DFT results

At the r2SCAN level, CdBe3Te4 [P-4m2] shows a total magnetic moment per atom of 0.00 Bohr magnetons per atom.
According to HSE06, Ba4ZrTi2SnO12 [P63mc] has a total magnetic moment per atom of 0.00 Bohr magnetons per atom.
At the r2SCAN level, Y6N5 [C2/m] shows a total magnetic moment per atom of 0.00 Bohr magnetons per atom.
According to HSE06, tetragonal MnGe2O6 [P42/mnm, #136] (remark: the magnetic order is undecided) has a total magnetic moment per atom of 0.00 Bohr magnetons per atom.
According to r²SCAN+U, monoclinic TiV2O6 [Cm, #8] has a total magnetic moment per atom of 0.00 Bohr magnetons per atom.
According to r2SCAN, orthorhombic LiYbH3 [Pnma, #62] has a total magnetic moment per atom of 0.00 Bohr magnetons per atom.
At the r²SCAN+D4 level, TiO(SeO3) [C2/c] shows a total magnetic moment per atom of 0.00 Bohr magnetons per atom.
According to r²SCAN+U, paramelaconite (Cu4O3) has a total magnetic moment per atom of 0.00 Bohr magnetons per atom.
At the r2SCAN level, Pb4MnTi3O12 [I4mm] (remark: the magnetic order is undecided) shows a total magnetic moment per atom of 0.15 Bohr magnetons per atom.
According to r²SCAN+rVV10, GaAsHCl [P3m1] has a total magnetic moment per atom of 0.00 Bohr magnetons per atom.
According to r2SCAN, monoclinic Tl2CuCdScTe4 [Cm, #8] has a total magnetic moment per atom of 0.00 Bohr magnetons per atom.
At the r²SCANh level, monoclinic Zn2SnGeN4 [Pc, #7] shows a total magnetic moment per atom of 0.00 Bohr magnetons per atom.